First-principles data

According to HSE06, a Si dangling bond (backed by two Si and one Ge) with added O near the interface of SiO2 on Si0.5Ge0.5(001) strained to Si (0.8 Å from interface 2 on the Si$_{0.5}$Ge$_{0.5}$ side) (remark: one site in one model; the passivant also bonds to other atoms) has a total spin magnetization in charge state -1 of 0.00 Bohr magnetons, a nearest-neighbour distance of the O atom (O–Si), q = -1 of 1.598 Å and an IAO charge of the O atom, charge state -1 of -0.90 e.
According to HSE06, Ru on W's site beside an adatom of H in free-standing monolayer 2H-WS2 (remark: such sites, shapes and spins missed their lab check) has a net spin magnetic moment (q = 0) of 1 Bohr magnetons, a Ru–S bond length to the nearest neighbor (q = 0) of 2.29 Å, a Bader partial charge on the Ru atom, cell charge 0 of 0.48 e, a H–S bond length to the nearest neighbor (q = 0) of 1.36 Å, a z(H) − z(outer atomic plane), charge state q = 0 of 1.08 Å and a Bader partial charge on the H atom, cell charge 0 of -0.01 e.
At the rev-vdW-DF2 on r2SCAN+rVV10 geometries level, one Cl atom on free-standing monolayer H-phase WSe$_{2}$ with the closest cross-face pair of Se vacancies (position: landing site) shows a net spin magnetic moment μ$_{s}$ of 1 Bohr magnetons.
At the HSE06 level, Se_S in a penta-PdS$_{2}$ single layer without substrate (remark: such sites, shapes and spins missed their lab check) shows a net spin magnetic moment (q = 0) of 0.0 Bohr magnetons, a Se–S bond length to the nearest neighbor (q = 0) of 2.22 Å and a Bader partial charge on the Se atom, cell charge 0 of 0.07 e.
According to HSE06, Al on Ga's site with added H near the interface of amorphous Al2O3 on β-Ga2O3(-201) (0.5 Å into β-Ga$_{2}$O$_{3}$ from interface 1) (remark: one site in one model) has a total spin magnetization in charge state +1 of 0.00 Bohr magnetons.
According to HSE06, an As dangling bond (backed by two Ga and one In) with added OH near the interface of Al2O3 on In0.5Ga0.5As(110) (0.6 Å into the In0.5Ga0.5As from interface 1, the upper (110) face of In0.5Ga0.5As against Al2O3) (remark: one site in one model; the passivant also bonds to other atoms) has a total spin magnetization in charge state 0 of 0.00 Bohr magnetons.
At the HSE06 level, interstitial oxygen near the interface between amorphous HfO$_{2}$ and the underlying amorphous InGaZnO$_{4}$ (0.7 Å deep in amorphous InGaZnO$_{4}$ measured from interface 2, +1 state with 1 Hf, 1 In and 1 O neighbours, -2 state with 2 Hf and 1 In neighbours) (remark: one site in one model) shows a total spin magnetization in charge state -1 of 1 Bohr magnetons, a nearest-neighbour distance of the O atom (O–In), q = -1 of 2.129 Å, an IAO charge of the O atom, charge state -1 of -0.62 e and a peak single-atom spin from Hirshfeld population analysis, on O, in the -1 charge state of 0.50 Bohr magnetons.
At the HSE06+D3(BJ) level, an O vacancy with added 2 H near the interface of amorphous Al2O3 on monolayer WSe2 (1.7 Å into the amorphous Al2O3 from interface 1) (remark: one site in one model) shows a total spin magnetization in charge state +2 of 0.00 Bohr magnetons.